Simulation summary

sudburyite (PdSb) (space group P63/mmc), r2SCAN structure
functional: LAK + Boltzmann transport with a constant mean free path
remark: not checked against measurements
transverse orbital magnetoresistance Δρ/ρ at Bλ = 100 T nm (averaged over three axes): 1.1 %
transverse orbital magnetoresistance Δρ/ρ at Bλ = 1000 T nm (averaged over three axes): 30 %
longitudinal orbital MR (three-axis average, field × mean free path = 100 T nm): 0.67 %
longitudinal orbital MR (three-axis average, field × mean free path = 1000 T nm): 13 %

transition state for diffusion of O into the ferromagnetic Co(0001) surface, O coverage 2.1 × 10¹⁴ cm⁻², lowest-energy adsorption site ↔ lowest-energy subsurface site no deeper than 2.15 Å
functional: rev-vdW-DF2
Δz of O from the topmost clean-surface atoms (positive outward): -0.29 angstrom
shortest d(O–Co): 1.78 angstrom
Bader effective charge of O: -1.02 e
change in the slab's magnetic moment: -0.4 μB

elementary step Mo(PF2)(PF3)2* + * → Mo(PF2)(PF3)* + PF3* on Mo(110)
functional: r²SCAN+rVV10//rev-vdW-DF2
remark: the same calculation in rev-vdW-DF2 missed its lab check; further bonds break past the saddle
barrier height from the adsorbed reactant to the transition state: 0.39 eV

amorphous SiO2 surface with OH at an areal density of 4.1 nm⁻², N atom (in a molecule with no bond to the surface; bonded to N and C; accepting an H bond from O) of intact adsorbed benzotriazole, adsorbed at a surface density of 0.69 × 10¹⁴ per cm²
functional: r²SCAN on r²SCAN+rVV10 geometries
remark: one small patch, and a learned potential made the glass; the surface is metastable, as it has a lower form
ground-state partial charge on N from Bader analysis: -0.65 e
QTAIM charge of N in the presence of the core hole, including the hole's charge: -0.75 e
number of electrons gained by the adsorbate on core-hole formation from Bader analysis, which overestimates the charge transfer: 0.12

V-doped 2H-MoS2 (P63/mmc) with 2% of Mo sites substituted (3.7×10²⁰ cm⁻³), periodically doped bulk layered solid, neutral dopants, cell held at the pristine r2SCAN+rVV10 size and shape, no spin-orbit interaction
functional: LAK on r²SCAN+rVV10 geometries
remark: not checked against measurements
number of free holes per dopant atom: 1

a-InGaZnO4 (cooling rate 270 K/ps), Zn atom (bonded to 4 O; to 6 O without the defect; 2.03 Å from the defect) at an O vacancy (charge 0; the missing O was bonded to 2 In and 2 Zn; nearest metals In at 1.4 Å, Zn at 2.0 Å, Zn at 2.0 Å, Zn at 3.3 Å and Ga at 3.3 Å)
functional: LAK on r²SCAN geometries
remark: such values missed their lab check; a learned potential made the glass; the structure isn't a minimum in HSE06; includes a lasting rearrangement of the glass
zinc-67 quadrupolar coupling C_Q: -9.1 MHz

a-Ta2O5 slab with 4.7 surface OH per nm², reaction [C2H3O2]H* + HfCl4 → [C2H3O2]HfCl3* + HCl at a full inhibitor layer of acetic acid (bound by AcOH + OH* → C2H3O2* + H2O; 3.9 per nm²), at a gas pressure of 10 Pa, in a 1.27 nm² simulation cell
functional: transition-state theory on ωB97M-V//r²SCAN+rVV10
remark: not checked against measurements; an unconfirmed saddle; one patch of a glass that a learned potential made; the slab has a lower form; with estimated vibrations
log₁₀ of the net reaction rate per surface site (s⁻¹) at 150 °C, side reactions ignored: -4.2
log₁₀ of the net reaction rate per surface site (s⁻¹) at 250 °C, side reactions ignored: -0.9
log₁₀ of the net reaction rate per surface site (s⁻¹) at 350 °C, side reactions ignored: 1.4

AlAs, V(As) defect, ground-state configuration in each charge state
functional: hybrid DFT (HSE06)
remark: not checked against measurements
(+3/+1) charge transition level above the VBM: 0.34 eV
shift per unit pressure of the (+3/+1) defect level measured from the valence band edge, ET − EV: -98 meV/GPa
rate of change with pressure of EC − ET for the (+3/+1) level: 76 meV/GPa

Al(111) with a terrace H density of 0.9 per nm², etch step *AlH + *H → AlH2(g) (the Al is an adatom, and takes H from the terrace), A = 1.10 nm² per surface cell
functional: r²SCAN+rVV10
remark: not checked against measurements; the open-shell product is less sure
ΔE_des of the gaseous product: 2.48 eV

amorphous Al2O3 with an areal fluorine density of 7.2 atoms/nm², etch step HCl(g) → Cl (on 1 Al) + H (on 1 O) (HCl splitting its H-Cl bond, starting over Al and O), 1.11 nm² slab model
functional: HSE06-D3(BJ)//r²SCAN+rVV10
remark: one patch of a glass that a learned potential made; the surface is metastable, as it has a lower form
calculated band gap of the thin slab before the reaction step, including surface states: 5.53 eV
highest occupied level of the slab relative to the vacuum level before reaction: -9.28 eV
LUMO level of the slab before the etch step (E_vac = 0): -3.74 eV
calculated band gap of the thin slab at the transition state, including surface states: 5.57 eV

Cu (space group Fm-3m), Y on Cu's site at the extrinsic stacking fault on (111)
functional: DFT (r2SCAN)
remark: this method missed its lab check
Δγ per 1% of sites (dilute random solution estimate): -5.7 mJ/m²

β-Si3N4(0001) with 6.0 NH2 and 6.0 NH per nm², reaction N-H* + Zr(NEtMe)4 → N-Zr(NEtMe)3* + HNEtMe (first ligand exchange), 1.50 nm² cell
functional: RPBE//r²SCAN+rVV10
remark: r2SCAN+rVV10 missed its lab check on barriers; includes a rearrangement after desorption
energetic span of the reaction path, desorption included (largest rise from any state to a later one): 2.34 eV

amorphous In-Ga-Zn-O (In:Ga:Zn = 5:1:6), O atom (bonded to 4 In; 2.62 Å from the defect) at an O vacancy (charge 0; the missing O was bonded to 4 In; nearest metals In at 1.5 Å, In at 2.1 Å, In at 2.2 Å, In at 2.6 Å and Zn at 3.7 Å)
functional: DFT (r2SCAN)
remark: not checked against measurements; a learned potential made the glass; with the core hole its sign may differ
initial-state oxygen 1s core-electron binding energy minus its mean value in the film without defects: 0.33 eV
defect-induced initial-state shift in the O 1s binding energy of the same atom: 0.25 eV

wurtzite GaN with Li on 8.33% of the cation sites and Nb on 8.33% of the cation sites, stress-free, one quasi-random Ga40Li4Nb4N48 cell
functional: r²SCAN+rVV10
mean net Bader charge of Ga: 1.66 e
mean net Bader charge of Li: 0.88 e
mean net Bader charge of Nb: 2.37 e
mean net Bader charge of N: -1.65 e

hydroxylated (-111) surface of monoclinic ZrO2, with 4.5 bridging OH groups per nm², reaction O-H* + HfCl4 → O-HfCl3* + HCl at a full inhibitor layer of aniline (bound by aniline + OH* → C6H6N* + H2O; 2.3 per nm²), slab cell with a surface area of 1.33 nm²
functional: optB88-vdW//r²SCAN+rVV10
remark: not checked against measurements; the separated products may be too high
reaction energy including product desorption, relative to the separated reactants: -1.22 eV

amorphous In-Ga-Zn-O (In:Ga:Zn = 5:1:3), O atom (bonded to 1 In, 1 Ga and 2 Zn at 1.88 to 2.24 Å), defect-free, melt-quenched sample 1
functional: HSE06 on r²SCAN geometries
remark: such values missed their lab check; a learned potential made the glass
¹⁷O quadrupole coupling constant (C_Q): -3.25 MHz